First-principles data

1. α-quartz SiO2 (P3221), Sn on Si's site next to interstitial K, charge +1: r²SCAN (remark: such values missed their lab check) initial-state O 1s BE shift vs. pristine bulk (one atom, 1.6 Å from defect center) 1.05 eV, initial-state O 1s BE shift vs. pristine bulk (one atom, 1.8 Å from defect center) 0.92 eV, initial-state O 1s BE shift vs. pristine bulk (one atom, 2.3 Å from defect center) 0.89 eV, initial-state Si 2p BE shift vs. pristine bulk (one atom, 2.7 Å from defect center) 0.90 eV, initial-state ΔE_B(O 1s) w.r.t. perfect crystal (avg. of 2 atoms at r = 3.1 Å from defect center, lower-valued of 2 site types at this r) 1.02 eV, O 1s BE shift vs. defect-free bulk in the initial-state approximation (single atom 3.1 Å from the defect centre, higher-valued of 2 environments at this distance) 1.13 eV
2. monoclinic HfO2 (P21/c), N on O's site next to S on O's site, charge +1, at a 3-fold site of O, C1 symmetry, atom: the defect's S, with 1 N, 3 Hf and 6 O as neighbours: r²SCAN on-site force constant along the stiffest axis (all other atoms fixed) 29.3 eV/Å², self-force constant along the middle principal axis with the rest of the lattice frozen 14.2 eV/Å², lowest eigenvalue of the single-atom Hessian (all other atoms frozen) 10.9 eV/Å²